RbTl2CdF5 (Immm) was studied in hybrid DFT (HSE06), where its calculated band gap E_g equals 4.47 eV. Within hybrid DFT (HSE06), Cs3SbBr2F6 (C2/m) is found to have a calculated band gap E_g of 3.84 eV. Within hybrid DFT (HSE06), CaSeO4 (Cmcm) is found to have a calculated band gap E_g of 5.93 eV. Within r2SCAN+U, BaFeF4 (Cmc2_1) is found to have a calculated band gap E_g of 3.35 eV. Cr2RhPuO8 (Cmmm) was studied in hybrid DFT (HSE06), where its calculated band gap E_g equals 0.90 eV. Within hybrid DFT (HSE06), K2Hg2NiBr8 (P-1) is found to have a calculated band gap E_g of 2.63 eV. Nb12ZnAl3 (Pmmm) was studied in DFT (r2SCAN), where its calculated band gap E_g equals 0.00 eV. CuMnInTe3 (Cm) was studied in hybrid DFT (HSE06), where its calculated band gap E_g equals 1.56 eV. Within DFT (r2SCAN), YZr5Si5O20(PO4) (C222) is found to have a calculated band gap E_g of 4.59 eV. Within GW (G₀W₀@r2SCAN), Bi3ScO6 (R-3) is found to have a calculated band gap E_g of 3.71 eV. K4AuHI2 (P2/m) was studied in r2SCAN+rVV10, where its calculated band gap E_g equals 2.80 eV. Li2InBr3 (P-4m2) was studied in hybrid DFT (HSE06), where its calculated band gap E_g equals 3.59 eV. Within hybrid DFT (HSE06), C14H12N2O4Pb (P-1) is found to have a calculated band gap E_g of 3.52 eV. Within hybrid DFT (HSE06), NiSeO2 (P1) is found to have a calculated band gap E_g of 2.77 eV. CuReF6 (Cc) was studied in hybrid DFT (HSE06), where its calculated band gap E_g equals 2.15 eV. Within DFT (r2SCAN), NbNi2Rh (Pmmn) is found to have a calculated band gap E_g of 0.00 eV. Within hybrid DFT (HSE06), Fe4OF7 (Cm) is found to have a calculated band gap E_g of 1.86 eV. MgPtZn2 (Pnma) was studied in DFT (r2SCAN), where its calculated band gap E_g equals 0.00 eV. Within hybrid DFT (HSE06), C12H16N2O12 (P-1) is found to have a calculated band gap E_g of 4.45 eV. Within hybrid DFT (HSE06), CsTiS2 (Ama2) is found to have a calculated band gap E_g of 1.89 eV. Within hybrid DFT (HSE06), KInS2 (C2/c) is found to have a calculated band gap E_g of 3.24 eV. Rb6I2BrCl2 (C2/m) was studied in hybrid DFT (HSE06), where its calculated band gap E_g equals 0.00 eV. Within hybrid DFT (HSE06), Ba3V2S7 (P6_3) is found to have a calculated band gap E_g of 1.71 eV. Within r2SCAN+rVV10, Cs3Zr2I9 (P6_3/mmc) is found to have a calculated band gap E_g of 0.57 eV. Fe5Nb(PO4)6 (P1) was studied in hybrid DFT (HSE06), where its calculated band gap E_g equals 2.24 eV. Within hybrid DFT (HSE06), LaSnF5 (C2/c) is found to have a calculated band gap E_g of 5.14 eV. Rb3Ce3CdS8 (R-3m) was studied in hybrid DFT (HSE06), where its calculated band gap E_g equals 1.09 eV. Na2YInBr6 (R3) was studied in hybrid DFT (HSE06), where its calculated band gap E_g equals 4.06 eV. ScHf2Sn (Cmcm) was studied in DFT (r2SCAN), where its calculated band gap E_g equals 0.00 eV. Ba2Zn2(PO4)2(TeO3) (P2_1/c) was studied in hybrid DFT (HSE06), where its calculated band gap E_g equals 5.63 eV. Li2SrNpF8 (C2) was studied in hybrid DFT (HSE06), where its calculated band gap E_g equals 4.06 eV. Y4C2TeSe (P-6m2) was studied in hybrid DFT (HSE06), where its calculated band gap E_g equals 0.00 eV.